Simulation summary

Sr2Ag3Al4Si in P-4m2 by r²SCAN -> real dielectric function ε_1(633 nm) -4.4, ε_2 at 633 nm 20
Co2VSe4 in Cm by r²SCAN -> slope of ln(magnetic moment) vs. ln(volume) 0.92, bulk modulus under hydrostatic loading 81.5 GPa
Zr3Sn in Cmcm by r²SCAN -> real dielectric function ε_1(633 nm) 1.7, ε_2 at 633 nm 21
FeThBr6 in C2/c by r²SCAN+U+rVV10 -> V/N 32.5 A^3/atom
MnPd3In in C2/c by r²SCAN -> Mn 3d PDOS at E_F (states/eV/Mn atom) 0.23, Pd 4d PDOS at E_F (states/eV/Pd atom) 0.19, In 5s PDOS at E_F (states/eV/In atom) 0.090, In 5p PDOS at E_F (states/eV/In atom) 0.42
B2 CsAu by r²SCAN shifted to the HSE06 gap + spin-orbit coupling -> direct absorption coefficient at 589 nm 6.3 per μm, η_max of an ideal 0.5 μm thick solar cell (direct transitions only) 19.9 %
PtVS2 in P63/mmc by r²SCAN -> plasma frequency ω_p 3.72 eV, rms electron group velocity at E_F 5.20 ×10⁵ m/s, resistivity–mean free path product (ρλ) 20.3 ×10⁻¹⁶ Ω m², lowest Drude plasma frequency 1.56 eV, highest plasma frequency ω_p in any direction 4.42 eV, product of bulk resistivity and mean free path (ρ_0λ) along the optimal axis 14.8 ×10⁻¹⁶ Ω m²
TlAgSeCl6 in P312 by HSE06 -> calculated direct band gap 2.87 eV, calculated band gap with SOC 2.45 eV, calculated smallest direct gap including spin–orbit coupling (SOC) 2.72 eV
K3NpSi2O8 in C2/m by r²SCAN -> electron effective mass for density of states calculations 12 m0, conduction band effective density of states N_c at 300 K 9.9e+20 cm⁻³, separation between the lowest conduction band and the next one of the same spin 0.01 eV, E_CBM(opposite spin) − E_CBM 0.57 eV, effective mass (holes) 14 m0, effective hole mass for density of states calculations 7.2 m0
Sc2FeRh5B2 in P4/mbm by r²SCAN -> mean interband ε″ (800–2500 nm) 31
V4CrPt5 in P4/mmm by r²SCAN -> plasma frequency ω_p 3.85 eV, rms electron group velocity at E_F 3.64 ×10⁵ m/s, resistivity–mean free path product (ρλ) 13.2 ×10⁻¹⁶ Ω m², lowest Drude plasma frequency 3.08 eV, highest plasma frequency ω_p in any direction 4.19 eV, product of bulk resistivity and mean free path (ρ_0λ) along the optimal axis 11.1 ×10⁻¹⁶ Ω m²
RbH2SI in Pmma by r²SCAN+rVV10 -> E_f -0.76 eV/atom